Computed values

1. LaIrO5 [P-1]: HSE06 high-frequency dielectric constant ε∞ 6.72, n 2.59, n_max − n_min 0.350, below-gap reflectance 0.196, electronic contribution to the polarizability 16.2 Å³ per formula unit
2. MnTaNbO6 [No. 102]: r²SCAN+U net magnetic moment μ 0.0 μB/atom
3. anti-NiAs-type RhB: HSE06 with spin–orbit coupling intrinsic Seebeck coefficient at 300 K with DOS scattering -1 μV K⁻¹, intrinsic Seebeck coefficient at 600 K with DOS scattering -1 μV K⁻¹, intrinsic Seebeck coefficient at 900 K with DOS scattering -1 μV K⁻¹
4. PbSe2 [No. 12]: HSE06 high-frequency dielectric constant ε∞ 10.1, n 3.18, n_max − n_min 0.415, below-gap reflectance 0.272, electronic contribution to the polarizability 16.2 Å³ per formula unit
5. Cu2CdSnTe3S [No. 8], hole transport: r²SCAN with spin–orbit coupling (remark: The undoped crystal's own electrons and holes change the coefficient by 10 μV/K or more up to 10¹⁸ per cm³ at 300 K, up to 10¹⁹ at 600 K and up to 10²⁰ at 900 K, and the second set's often at heavier doping and lower temperature too. Those values, of which some even have their sign reversed, hang on the gap, and on giving electrons and holes the same relaxation time. r2SCAN usually makes a gap too narrow. HSE06 gives these bands a gap of 0.62 eV) thermoelectric power (TEP) at 300 K with doping of 1e+18 per cubic centimetre 134 μV K⁻¹, thermoelectric power (TEP) at 300 K with doping of 1e+19 per cubic centimetre 236 μV K⁻¹, thermoelectric power (TEP) at 300 K with doping of 1e+20 per cubic centimetre 109 μV K⁻¹, thermoelectric power (TEP) at 300 K with doping of 1e+21 per cubic centimetre 46 μV K⁻¹
6. La4As3 [No. 220]: r2SCAN EPC constant λ 0.89, relative contribution of the three lowest phonon branches to λ 12 %, superconducting Tc 5.5 K, anisotropic superconducting transition temperature 5.8 K, Tc (McMillan) 5.7 K, Allen–Dynes Tc 5.9 K; vs lab value: superconducting temperature = 0.65 K (anti-Th3P4 type)
7. Dy3GaO6 [No. 36]: r2SCAN root mean square displacement (RMSD) of Dy along the crystallographic a axis at 298 K 0.063 Å, b-axis RMS displacement of Dy at 298 K 0.064 Å, root-mean-square displacement of dysprosium along the c axis at 298 K 0.062 Å, root mean square displacement (RMSD) of Ga along the crystallographic a axis at 298 K 0.073 Å, b-axis RMS displacement of Ga at 298 K 0.066 Å, root-mean-square displacement of gallium along the c axis at 298 K 0.057 Å
8. Ba2CrWO6 [No. 139]: r²SCAN+U 1D u_rms(Ba) at 298 K 0.082 Å, 1D u_rms(Cr) at 298 K 0.072 Å, 1D u_rms(W) at 298 K 0.057 Å, 1D u_rms(O) at 298 K 0.092 Å